Calculated properties

Q: What does SevenNet-0 (machine-learned potential) give for HfCuRhIn (F-43m, cubic)?
A: The bulk modulus B_0 is 159 GPa.

Q: What does SevenNet-l3i5 (machine-learned potential) give for Pb2SnNbO6 (R3m, rhombohedral)?
A: The formation enthalpy is -1.64 eV/atom.

Task: estimate the HSE06+D3 result for NaH2N (P-421m, tetragonal) ((001) in-plane biaxial strain of -1%).
Answer: theoretical E_g 4.08 eV

Q: What does MACE-MPA-0 (machine-learned potential) give for Zn3S2Te (Imm2)?
A: The mean atomic volume is 23.0 Å3/atom.

Q: What does r²SCAN+SOC give for BaGa4Zn3 (P4/mmm, tetragonal)?
A: The mean atomic volume is 20.2 Å3/atom.

Q: What does r2SCAN give for KRhF6 (R-3, rhombohedral) (under 15 GPa pressure)?
A: The density of states within about 0.2 eV of the Fermi energy is 0.504 states/eV per atom, the DOS spin polarization near E_F is -100 % and the largest atomic spin magnetic moment is 1.060 Bohr magnetons.

Task: estimate the r2SCAN result for L12 titanium trialuminide (Pm-3m, cubic) (ε_[110] = +0.5%, uniaxial).
Answer: frequency of the lowest Γ-point optical mode (negative values denote imaginary frequencies) 269.2 1/cm

Task: estimate the PBEsol result for Sr5MgSe6 (C2/m, monoclinic).
Answer: theoretical E_g 2.11 eV

Q: What does r²SCAN50 give for ScAl5N6 (P-4m2, tetragonal)?
A: The theoretical E_g is 6.79 eV.

Q: What does r²SCAN+rVV10 give for Ti3In (Pmmn, orthorhombic) (remark: doubtful: it includes the strain energy of another functional's geometry)?
A: The formation enthalpy is -0.20 eV/atom.

Q: What does HSE06 give for lead zirconate titanate 50/50 (Cm, monoclinic) ((010) in-plane biaxial strain of -3%)?
A: The mean atomic volume is 13.2 Å3/atom.

Task: estimate the HSE06 result for InAl3PSb3 (Pmm2, orthorhombic).
Answer: electron effective mass 0.16 m_0